Simulation summary

orthorhombic Ag2SiSeS2 (space group Cmc2_1) was studied in DFT-HSE06, where its calculated E_gap equals 2.2 eV.
Within DFT-r2SCAN, NaCl-type ZrS is found to have a bulk modulus K of 141 GPa.
The (112) surface of CoGa4Al (space group I4/mcm) (no spin) was studied in DFT-r2SCAN, where its surface energy σ equals 1.1 J/m^2.
Within DFT-HSE06, Li3Nb3MoRu4Ge4 (space group R3m) (no spin) is found to have a V/N of 14 Å^3/atom.
Within DFT-r2SCAN, rhombohedral W15O42(PO4)2 (space group R-3) is found to have a magnetic moment of 0.0 μB per atom.
Within G₀W₀@r2SCAN (with r2SCAN's spin-orbit coupling added), thortveitite-type In2Ge2O7 (space group C2/m) is found to have a calculated lowest direct energy gap at the G0W0 level including spin–orbit interaction of 4.57 eV and a calculated difference between the direct and fundamental band gaps (G0W0+SOC) of 0.00 eV.
Within DFT-r2SCAN, cubic Ca5Mg12Al12 intermetallic (space group I-43m) is found to have a ΔE_f of -0.2 eV/atom.
The (10-17) surface plane of rhombohedral HfTi2Nb4Mo intermetallic (space group R-3m) was studied in DFT-r2SCAN, where its surface energy σ equals 2.2 J/m^2.
Within r2SCAN with the gap of VASP's r2SCAN, with independent particles, rhombohedral K4Dy3BiS8 (potassium dysprosium bismuth sulfide) (space group R-3m) (gap: own, wavelength: 193, period: 100, width: 30, height: 150) is found to have a real part of the film's complex refractive index at 193 nm of 2.18 and an extinction coefficient κ of the film at a wavelength of 193 nm of 1.24.
orthorhombic CuMgO2 (copper magnesium oxide) (space group Cmme) was studied in r2SCAN+U, where its rigidity modulus equals 93 GPa and its Young modulus equals 235 GPa.
KLiCrO4 (space group Cc) was studied in DFT-r2SCAN, where its magnetic moment equals 0.0 μB per atom.
Within strained cells' stresses (r2SCAN), tetragonal Ag2ZnSiTe4 (space group I-4) (temperature: 600, bands: hse06, carriers: holes, doping: 19) is found to have a longitudinal (P-wave) modulus fed into AMSET of 70 GPa.